DFT results

According to PBEsol, As incorporated on the Ge sublattice in 312 MAX phase C2GeTi3 (1 out of 8) has an a of 3.067 angstrom, a cell length c of 17.68 angstrom, an average nearest-neighbor distance at the 12-coordinate dopant site of 2.890 angstrom and a ΔV/V (per-atom volumes) of -0.105 %.

Experimentally, Ge2LaMn2 (I4/mmm) has a = 4.198, c = 10.985 Å (ThCr2Si2 type, powder, X-ray diffraction). According to PBE, tetragonal Ge2LaMn2 (I4/mmm, #139) has an a of 4.054 angstrom, a cell length c of 11.14 angstrom, a D_calc of 7.149 g/cm³, a mean nearest-neighbour (NN) spacing of 2.598 angstrom and a minimum atomic pair distance r_min of 2.448 angstrom.

According to LDA, orthorhombic NiPdSi2 (Pmn21, #31) has an a of 3.376 angstrom, a lattice parameter b of 5.330 angstrom, a cell length c of 5.775 angstrom, a D_calc of 7.072 g/cm³, a mean nearest-neighbour (NN) spacing of 2.314 angstrom and a minimum atomic pair distance r_min of 2.312 angstrom.

At the PBEsol level, cubic AgCuNiSn (F-43m, #216) shows an a of 6.165 angstrom.

At the PBEsol level, rhombohedral Al2NbRu4Ti (R-3m, #166) shows an a of 4.297 angstrom, a cell length c of 21.05 angstrom, a D_calc of 8.869 g/cm³, a mean nearest-neighbour (NN) spacing of 2.611 angstrom and a minimum atomic pair distance r_min of 2.595 angstrom.

According to PBE+D3(BJ), P incorporated on the Se sublattice (site 2 of 6) in trigonal MoSe3TeW (P3m1, #156) (1 out of 18) has an a of 3.331 angstrom, a cell length c of 25.58 angstrom, an average nearest-neighbor distance at the 3-coordinate dopant site of 2.416 angstrom and a ΔV/V (per-atom volumes) of -1.180 %.

According to PBEsol, Pb2SSe (R-3m) has an a of 4.241 angstrom, a cell length c of 20.77 angstrom, a D_calc of 8.091 g/cm³, a mean nearest-neighbour (NN) spacing of 2.979 angstrom and a minimum atomic pair distance r_min of 2.960 angstrom.

At the PBEsol level, monoclinic CGe2Si3 (Cm, #8) shows an a of 6.296 angstrom, a lattice parameter b of 10.94 angstrom and a cell length c of 3.599 angstrom.

At the r²SCAN level, monoclinic GeSi7Ti4 (C2, #5) shows an a of 4.816 angstrom, a lattice parameter b of 8.269 angstrom, a cell length c of 8.564 angstrom and a lattice parameter β (conventional cell) of 90.04 degrees.

According to PBE, trigonal Al2GaSb3 (P3m1, #156) has an a of 4.406 angstrom, a cell length c of 10.77 angstrom, a D_calc of 4.486 g/cm³, a mean nearest-neighbour (NN) spacing of 2.694 angstrom and a minimum atomic pair distance r_min of 2.690 angstrom.

At the r²SCAN level, Ge incorporated on the Sb sublattice in famatinite Cu3S4Sb (I-42m, #121) (1 out of 4) shows an a of 5.332 angstrom, a cell length c of 10.68 angstrom, an average nearest-neighbor distance at the 4-coordinate dopant site of 2.266 angstrom and a ΔV/V (per-atom volumes) of -1.989 %.

When CHf2In (P63/mmc) is measured, a = 3.3, c = 14.73 Å (MAX phase). At the r²SCAN level, CHf2In MAX phase shows an a of 3.310 angstrom and a cell length c of 14.78 angstrom.

At the PBEsol level, trigonal Si7Sn (P3m1, #156) shows an a of 3.914 angstrom and a cell length c of 13.01 angstrom.

When Re (P63/mmc) is measured, a = 2.755, c = 4.449 Å (hcp, purer sample, X-ray diffraction) and the density is 20.9 g/cm³ (hcp). According to PBE, hexagonal close-packed Re has an a of 2.774 angstrom, a cell length c of 4.481 angstrom, a D_calc of 20.71 g/cm³, a mean nearest-neighbour (NN) spacing of 2.754 angstrom and a minimum atomic pair distance r_min of 2.754 angstrom.

At the r²SCAN level, F incorporated on the O sublattice in rutile-type O2Rh (1 out of 16) shows an a of 4.506 angstrom, a cell length c of 3.100 angstrom, an average nearest-neighbor distance at the 3-coordinate dopant site of 2.066 angstrom and a ΔV/V (per-atom volumes) of 1.070 %.

According to PBEsol, In incorporated on the Pd sublattice (9-fold site) in tetragonal Ge2IrNiPd2 (P4/nmm, #129) (25% In substitution) has an a of 3.937 angstrom, a cell length c of 11.60 angstrom, an avg. dopant–NN distance of 2.660 angstrom and a ΔV/V (per-atom volumes) of 4.128 %.

At the PBEsol level, monoclinic PtS2SnTe2 (Cm, #8) shows an a of 13.12 angstrom, a lattice parameter b of 7.571 angstrom and a cell length c of 7.759 angstrom.

According to PBE+D3(BJ), TaNbS2Te2 (P-6m2) has an a of 3.378 angstrom and a cell length c of 13.11 angstrom.

At the PBEsol level, monoclinic CN3Nb3SiZr2 (Cm, #8) shows an a of 10.67 angstrom, a lattice parameter b of 3.150 angstrom and a cell length c of 8.719 angstrom.

According to PBE, O substituting for N (site 2 of 2) in beta-Si3N4 (P63/m) (1 in 24) has an a of 7.634 angstrom, a cell length c of 2.964 angstrom, an average nearest-neighbor distance at the 3-coordinate dopant site of 1.817 angstrom and a ΔV/V (per-atom volumes) of 0.488 %.

According to PBEsol, O incorporated on the C sublattice in rhombohedral CMo3P2 (R32, #155) (1 out of 4) has an a of 5.398 angstrom, a cell length c of 9.200 angstrom, an average nearest-neighbor distance at the 6-coordinate dopant site of 2.370 angstrom and a ΔV/V (per-atom volumes) of 0.509 %.

At the r²SCAN level, Pd substituting for Pt in PtAs2 (Pa-3) (1 in 8) shows an a of 6.010 angstrom, an average nearest-neighbor distance at the 6-coordinate dopant site of 2.511 angstrom and a ΔV/V (per-atom volumes) of 0.095 %.

At the PBE+D3(BJ) level, Bi incorporated on the Te sublattice (site 3 of 3) in trigonal HfSeTe (P3m1, #156) (8.33% Bi substitution) shows an a of 3.780 angstrom, a cell length c of 19.21 angstrom, an average nearest-neighbor distance at the 3-coordinate dopant site of 3.050 angstrom and a ΔV/V (per-atom volumes) of -0.430 %.

According to PBE, vanadium incorporated on the Ti sublattice (site 1 of 2) in orthorhombic HfO8Ti3 (Cmmm, #65) (1 out of 6) has an a of 6.628 angstrom, a lattice parameter b of 6.664 angstrom, a cell length c of 6.066 angstrom, an average nearest-neighbor distance at the 6-coordinate dopant site of 1.958 angstrom and a ΔV/V (per-atom volumes) of -0.637 %.

When PbSe (cubic, Fm-3m) is measured, the density is 8.15 g/cm³. According to rev-vdW-DF2, PbSe (Cmcm) has an a of 4.280 angstrom, a lattice parameter b of 11.99 angstrom, a cell length c of 4.474 angstrom, a D_calc of 8.277 g/cm³, a mean nearest-neighbour (NN) spacing of 2.847 angstrom and an average spacing between neighboring layers of 5.997 angstrom.

According to rev-vdW-DF2, As incorporated on the Se sublattice (site 3 of 3) in trigonal SSe3W2 (P3m1, #156) (16.7% As substitution) has an a of 3.247 angstrom, a cell length c of 12.96 angstrom, an average nearest-neighbor distance at the 3-coordinate dopant site of 2.621 angstrom and a ΔV/V (per-atom volumes) of -1.009 %.

Measurements on AlCu (η, C2/m) find a density of 5.31 g/cm³. At the PBEsol level, tetragonal AlCu (P4/mmm, #123) shows an a of 2.793 angstrom, a cell length c of 3.353 angstrom, a D_calc of 5.748 g/cm³, a mean nearest-neighbour (NN) spacing of 2.591 angstrom and a minimum atomic pair distance r_min of 2.591 angstrom.

At the PBE level, Pt substituting for Na in NaSrIn3P4 (P-43m) (1 in 4) shows an a of 6.344 angstrom, an average nearest-neighbor distance at the 4-coordinate dopant site of 2.408 angstrom and a ΔV/V (per-atom volumes) of -0.034 %.

According to r²SCAN, Si incorporated on the Al sublattice in tetragonal AlInP2 (P-4m2, #115) (1 out of 8) has an a of 4.025 angstrom, a cell length c of 11.25 angstrom, an average nearest-neighbor distance at the 4-coordinate dopant site of 2.318 angstrom and a ΔV/V (per-atom volumes) of -0.663 %.

At the PBEsol level, InCu7O4 (C2/m) shows an a of 6.275 angstrom, a lattice parameter b of 5.902 angstrom and a cell length c of 9.159 angstrom.

Measurements on Pd (cubic, Fm-3m) find a density of 12 g/cm³ (293 K). According to PBEsol, hcp Pd has an a of 2.719 angstrom, a cell length c of 4.566 angstrom, a D_calc of 12.09 g/cm³, a mean nearest-neighbour (NN) spacing of 2.719 angstrom and a minimum atomic pair distance r_min of 2.719 angstrom.

According to r²SCAN, SrCa5 (C2/m) has an a of 6.927 angstrom, a lattice parameter b of 11.98 angstrom, a cell length c of 6.923 angstrom, a D_calc of 1.765 g/cm³, a mean nearest-neighbour (NN) spacing of 3.959 angstrom and an average nearest-neighbor distance around Sr (CN = 12) of 4.006 angstrom.